DFT results

Within PBE0-D3(BJ) on r2SCAN+rVV10 geometries, the reaction Si-O + NH3 → Si-NH2 + H-O of one molecule with one Si-O bond in HfSiO₄ glass (one site chosen for a low-lying TS, d(Si–O) = 1.6 Å, ∠Si–O–Si = 130°, 4 O on the attacked Si, 2 Si on the leaving O) (remark: a learned potential made the glass) is found to have a calculated electronic gap of the cell at k = 0 before the gas molecule enters of 6.72 eV and a calculated supercell band gap at Γ with the unreacted molecule nearby of 6.77 eV.
An In atom (with a share of the trapped electrons; neighbours O at 2.12, 2.19 and 2.23 Å; nearest metal Zn at 2.57 Å; 3.89 Å from the defect) at an O vacancy holding one H (charge -1; as H on metal; the missing O was bonded to 1 In and 3 Zn; nearest metals Zn at 1.7 Å, Zn at 1.9 Å, Zn at 2.0 Å, In at 2.4 Å and Zn at 3.6 Å) in In-Ga-Zn oxide (amorphous, 1:1:4 metal atomic ratio) was studied in DFT (r2SCAN) (remark: not checked against measurements; a learned potential made the glass; it may ionize in a larger cell; metals trap two of the electrons, and in HSE06 such forms are almost never as stable as charge +1; includes a lasting rearrangement of the glass; without the cell's charged background, about 0.2 eV higher per unit of positive charge; with the core hole its sign may differ), where its initial-state In 1s core-level shift (CLS) from the mean In binding energy in the defect-free film equals 0.10 eV and its initial-state chemical shift of the In 1s XPS binding energy from the same atom's defect-free value equals -0.43 eV.
diffusion of F along the Σ11 (113)[11̄0] symmetric tilt GB in fcc Rh was studied in DFT-PBEsol (remark: the same calculation in r2SCAN missed its lab check), where its energy of substitutional F relative to the lowest-energy F configuration there equals 0.00 eV, its ΔE(F_Rh–V_Rh) vs. the lowest-energy F configuration there equals 1.07 eV and its relative energy of interstitial F, referenced to the most stable F state there equals 1.33 eV.
Within hybrid DFT (HSE06), Nb on Zr's site next to a vacancy of O in monoclinic ZrO2 (P21/c) (charge -1, spin 1, on the O site with 4 Zr at a mean 2.21 Å, about C1 symmetry, nucleus: Zr with 6 O at 2.08 to 2.20 Å, 3.31 Å from the atom with the most spin) is found to have a spin-up minus spin-down electron count in the atom's Voronoi cell of 0.043 electrons, an atomic s spin population ρs (PAW sphere) of 0.001 electrons and a Nd↑ − Nd↓ in the atom's PAW sphere of 0.027 electrons.